Computed values

Calculations on a Fe interstitial defect in 4H-SiC [P6<sub>3</sub>mc] (M<sub>tot</sub> = 2 μ_B at q = 0, M<sub>tot</sub> = 1 μ_B at q = -1) with hybrid DFT (HSE06) (remark: such barriers missed their lab check, and real ones can be far lower) yield a Marcus capture barrier (electron capture at charge 0) of 0.00 eV.

Calculations on a substitutional Pd atom in Si (M<sub>tot</sub> = 0 μ_B at q = 0, M<sub>tot</sub> = 1 μ_B at q = -1) with HISS (remark: the spin is unsure; the carrier changes its orbital on the way; such barriers missed their lab check, and real ones can be far lower) yield a Marcus capture barrier (electron capture at charge 0) of 0.07 eV.

With HISS, we obtain for the Si self-interstitial in β-Si<sub>3</sub>N<sub>4</sub> (M<sub>tot</sub> = 1 μ_B at q = +1, M<sub>tot</sub> = 0 μ_B at q = 0) (remark: the spin is unsure; such barriers missed their lab check, and real ones can be far lower) a Marcus capture barrier (electron capture at charge +1) of 0.53 eV and a Marcus capture barrier (hole capture at charge 0) of 2.44 eV.

Calculations on Re substituting for Zr in monoclinic ZrO<sub>2</sub> [P2<sub>1</sub>/c] (M<sub>tot</sub> = 0 μ_B at q = +3, M<sub>tot</sub> = 1 μ_B at q = +2) with hybrid DFT (HSE06) (remark: such barriers missed their lab check, and real ones can be far lower) yield a Marcus capture barrier (electron capture at charge +3) of 2.39 eV.

Calculations on Rh on Hf's site in monoclinic HfO2 [P21/c] (net spin 2 μB at charge +1 and 1 μB at charge 0) with DD-r2SCAN (remark: the spin is unsure; the carrier changes its orbital on the way; the host also self-traps holes; such barriers missed their lab check, and real ones can be far lower) yield a Marcus capture barrier (hole capture at charge 0) of 0.05 eV.

With DD-r2SCAN, we obtain for C substituting for O in low quartz (SiO<sub>2</sub>) (M<sub>tot</sub> = 2 μ_B at q = 0, M<sub>tot</sub> = 1 μ_B at q = -1) (remark: such barriers missed their lab check, and real ones can be far lower) a Marcus capture barrier (electron capture at charge 0) of 0.92 eV.

With HISS, we obtain for Nb on Si's site in zinc-blende SiGe [F-43m] (an ordered alloy, net spin 1 μB at charge 0 and 2 μB at charge -1) (remark: such barriers missed their lab check, and real ones can be far lower) a Marcus capture barrier (hole capture at charge -1) of 2.33 eV.

With DD-r2SCAN, we obtain for a defect pair of a Ga vacancy and Sn substituting for Ga in GaN (M<sub>tot</sub> = 3 μ_B at q = +1, M<sub>tot</sub> = 2 μ_B at q = 0) (remark: the spin is unsure; such barriers missed their lab check, and real ones can be far lower) a Marcus capture barrier (electron capture at charge +1) of 1.37 eV and a Marcus capture barrier (hole capture at charge 0) of 0.12 eV.

Calculations on C substituting for O in monoclinic Ga<sub>2</sub>O<sub>3</sub> (O sublattice position coordinated by 3 Ga atoms, mean separation 1.91 Å, total spin magnetization 0 μB (charge state +2), 1 μB (charge state +1), metastable state of the +1 defect) with hybrid DFT (HSE06) (remark: one charge is never the lowest (negative U); such barriers missed their lab check, and real ones can be far lower) yield a Marcus capture barrier (electron capture at charge +2) of 0.00 eV.